| Formula | Symmetry | Case | Theory | Remark | Result |
|---|---|---|---|---|---|
| a-In-Ga-O (cation ratio In:Ga = 1:1) | - | O atom (bonded to 3 In and 1 Ga at 1.87 to 2.35 Å), pristine structure from quench run 5 | r²SCAN | such values missed their lab check; a learned potential made the glass | ¹⁷O QCC (C_Q) -2.04 MHz; asymmetry ηQ of the quadrupole coupling tensor 0.74 |
| diamond cubic Si | Fd-3m, No. 227 | substitutional Pt atom complexed with Li in an interstitial position, most favourable atomic arrangement for each defect charge | HSE | the spin is unsure | defect relaxation volume in charge state +1 at EF = E_VBM 3.6 Å3; relaxation volume (charge state +1, electron reservoir at the CBM) 0.7 Å3; biaxial strain coefficient of the defect formation energy ((001) plane, tensile positive), lowest value over all orientations, charge state +1, Fermi energy at the valence-band edge -107 meV/%; biaxial strain coefficient of the defect formation energy ((001) plane, tensile positive), highest value over all orientations, charge state +1, Fermi energy at the valence-band edge 12 meV/%; strain derivative of the defect formation energy for uniaxial stress along [110] (tensile strain positive), charge state +1, EF at the VBM, minimum over defect orientations -133 meV/%; max ∂E_form/∂ε for [110] uniaxial stress, tension positive, maximum taken over orientations, charge state q = +1, εF = VBM 33 meV/% |